Computed values

Task: estimate the r2SCAN+rVV10 result for the 8-cation-layer unsupported (100) slab of anatase TiO2 (space group I41/amd) (2×1 slab, 4 NH replacing as many O per surface per 72 Å² cell) (remark: the same calculation in HSE06 missed its lab check; sensitive to the arrangement of H; the k-mesh can miss a band edge).
Answer: ionization energy from the bulk VBM averaged over both surfaces 6.65 eV

Task: estimate the r2SCAN+rVV10 result for the reaction SiMe2(C2H4CF3)(NMe2) → SiMe2(C2H4CF3)* + NMe2* (SiMe2(C2H4CF3)(NMe2) = (dimethylamino)dimethyl(3,3,3-trifluoropropyl)silane) on bare Mo(110) (1.12 nm² cell) (remark: not checked against measurements).
Answer: reaction energy to the adsorbed products, relative to the separated reactants -2.57 eV

Task: estimate the scalar-relativistic Hartree-Fock result for an isolated pair of neutral As and Cs atoms (lowest electronic state found, relative to the separate atoms) (remark: not checked against measurements).
Answer: pair potential V(r) at r = 0.7 Å 892.2 eV, pair potential V(r) at r = 0.8 Å 545.2 eV, pair potential V(r) at r = 0.9 Å 341.3 eV, pair potential V(r) at r = 1 Å 223.0 eV, pair potential V(r) at r = 1.1 Å 151.0 eV and pair potential V(r) at r = 1.2 Å 104.4 eV

Task: estimate the scalar-relativistic r2SCAN result for a neutral Na atom interacting with a neutral In atom in vacuum (positive sign corresponds to δ+ on In, lowest electronic state obtained).
Answer: electric dipole moment μ(r = 0.2 Å) -1.00 D, electric dipole moment μ(r = 0.25 Å) -1.80 D, electric dipole moment μ(r = 0.3 Å) -2.54 D, electric dipole moment μ(r = 0.35 Å) -3.04 D, electric dipole moment μ(r = 0.4 Å) -0.11 D and electric dipole moment μ(r = 0.45 Å) -0.75 D

Task: estimate the r2SCAN+rVV10 result for one hafnium atom on a suspended hexagonal BN single layer with one nitrogen monovacancy (adsorbed from above).
Answer: atoms-in-molecules (AIM) charge on Hf 0.91 e, Hirshfeld magnetic moment of Hf 0.64 μB, total magnetisation 1 μB and nearest-neighbour Hf–B distance 2.26 angstrom

Q: What does transition-state theory on r2SCAN+rVV10 give for the reaction RuCpEt(CO)2 → Ru(C5H5)(CO)2* + Et* (RuCpEt(CO)2 = dicarbonyl(cyclopentadienyl)(ethyl)ruthenium) on bare Pt(111) (1.07 nm² cell, gas at 10 Pa) (remark: this method missed its lab check on sticking probabilities; a lower path may exist; its electronic state is in doubt; with estimated vibrations)?
A: The base-10 logarithm of the Arrhenius A factor for reaction from the adsorbed precursor state in s⁻¹ at 250 °C is 12.8 and the log10(k/s⁻¹) from the adsorbed state at 250 °C is 4.1.

Q: What does r2SCAN meta-GGA give for P on N's site next to P on N's site in wurtzite GaN (P63mc) (charge +2) (remark: such values missed their lab check, which had only other elements)?
A: The initial-state chemical shift of the gallium 2p binding energy for one atom 1.9 Å from the centre of the defect, referenced to the perfect lattice is 1.88 eV, the Ga 2p core-electron binding energy shift ΔCEBE referenced to defect-free bulk (initial-state model, mean of 4 atoms at a distance of 2.7 Å from the defect centre) is 0.95 eV and the Ga 2p core-electron binding energy shift ΔCEBE referenced to defect-free bulk (initial-state model, mean of 2 atoms at a distance of 3.6 Å from the defect centre) is 1.38 eV.

Task: estimate the detailed balance with unit sticking on rev-vdW-DF2 result for CH3CHCH2_ad on N-term. ε-TaN(10-11) (remark: this method missed its lab check on binding energies).
Answer: log10 of the desorption rate constant in s⁻¹ at 200 °C -3.7, log10 of the desorption rate constant in s⁻¹ at 300 °C 0.1 and log10 of the desorption rate constant in s⁻¹ at 400 °C 2.7

Q: What does r2SCAN+rVV10 give for the reaction SiH2Cl2(g) → SiHCl2* + H* (dissociative adsorption; SiHCl2 goes to the Ge atom and H to the Si atom) at the two atoms of one dimer (bare Ge and bare Si) on clean Ge(001)-(2×1) (periodic surface cell, 2.56 nm²)?
A: The length of the newly formed Si-Ge bond in the product is 2.38 angstrom and the length of the newly formed H-Si bond in the product is 1.49 angstrom.

Task: estimate the GGA-PBEsol result for O diffusion along the (10-13)[1-210] symmetric tilt grain boundary in hcp Ru (remark: the same calculation in r2SCAN missed its lab check).
Answer: energy difference between substitutional O and the most stable state of O there 0.52 eV and excess energy of O on an interstitial site over the most favorable O configuration there 0.00 eV

Q: What does r2SCAN+rVV10 on rescaled PBEsol geometries give for the Ni1 Si2 (112) surface (CaF₂ structure, non-reconstructed, cut off-axis from (111), complete Si–Ni–Si sandwich atop each terrace, step-edge termination with the third lowest PBEsol energy midway between the Si-rich and Ni-rich limits, fewest neighbors on Ni (4), 1 fewer Si per edge repeat than bulk and terraces account for) (remark: not checked against measurements)?
A: The electron work function is 4.59 eV.

Q: What does harmonic transition-state theory on optB88-vdW//rev-vdW-DF2 give for the reaction SiH3CH3* → SiH2CH3* + H* on Si-terminated tetragonal WSi2(112) (remark: the same calculation in rev-vdW-DF2 missed its lab check on barriers)?
A: The decadic logarithm of the forward rate coefficient in s⁻¹ at 200 °C is 7.9, the decadic logarithm of the forward rate coefficient in s⁻¹ at 300 °C is 8.5, the decadic logarithm of the forward rate coefficient in s⁻¹ at 400 °C is 8.9, the log10 of the reverse rate coefficient in s⁻¹ per surface site at 300 °C, for unit coverages of the reacting species is -0.5 and the log10 γ at 300 °C, γ = reaction probability per gas-surface collision is -3.1.